When Zr$_{2}$Ni$_{4}$ZnAl [P-3m1] is calculated with DFT (LDA) (remark: doubtful: it includes the strain energy of another functional's geometry), the E$_{form}$ is -0.56 eV per atom.

When Sc$_{2}$Fe$_{3}$RuC$_{2}$P$_{2}$ [Cm] is calculated with vdW-DF2 (remark: doubtful: it includes the strain energy of another functional's geometry), the E$_{form}$ is -0.54 eV per atom.

We ran MACE-MPA-0 (machine-learned potential) on V$_{3}$Mn$_{2}$ReCo$_{3}$Pt$_{3}$ [P-1] and found that its E$_{form}$ is -0.30 eV per atom.

When InAl$_{3}$GaBP$_{6}$ [Cm] is calculated with MACE-MPA-0 (machine-learned potential), the E$_{form}$ is -0.32 eV per atom.

We ran mBEEF on InTeS [Cmcm] (remark: doubtful: it includes the strain energy of another functional's geometry) and found that its E$_{form}$ is -0.36 eV per atom.

When Fe8Pt [I4/mmm] is calculated with DFT-HSE06 (remark: doubtful: it includes the strain energy of another functional's geometry), the E$_{form}$ is -0.11 eV per atom.

When Sb$_{4}$SiSe$_{2}$S$_{6}$ [R3m] is calculated with DFT-r2SCAN, the E$_{form}$ is -0.35 eV per atom.

When Cu$_{2}$HgGeS$_{3}$Se [Cm] is calculated with DFT-HSE06, the E$_{form}$ is -0.40 eV per atom.

When HfTiSe3Te [Pm] is calculated with rVV10, the E$_{form}$ is -1.05 eV per atom.

When WMo$_{2}$Ru$_{5}$ [Fmm2] is calculated with PET-OMat-S (machine-learned potential), the E$_{form}$ is -0.03 eV per atom.

We ran DFT-HSE06 on YAu$_{8}$Al$_{2}$ [C2/m] (remark: doubtful: it includes the strain energy of another functional's geometry) and found that its E$_{form}$ is -0.42 eV per atom.

When FeAl$_{6}$Si$_{2}$ [P-62m] is calculated with BEEF-vdW (remark: doubtful: it includes the strain energy of another functional's geometry), the E$_{form}$ is -0.08 eV per atom.

When Au$_{4}$GeSb$_{3}$ [Pm-3m] is calculated with rMS-RPBEl (remark: doubtful: it includes the strain energy of another functional's geometry), the E$_{form}$ is -0.06 eV per atom.

When YSc$_{2}$Ni$_{3}$ [P4/mmm] is calculated with DFT-HSE06 (remark: doubtful: it includes the strain energy of another functional's geometry), the E$_{form}$ is -0.45 eV per atom.

We ran DFT-HSE06 on AgCuGeSe$_{3}$ [Cc] (remark: doubtful: it includes the strain energy of another functional's geometry) and found that its E$_{form}$ is -0.31 eV per atom.

We ran DFT-PBEsol on SrMg$_{2}$Zn$_{2}$O$_{5}$ [C2/m] and found that its E$_{form}$ is -2.17 eV per atom.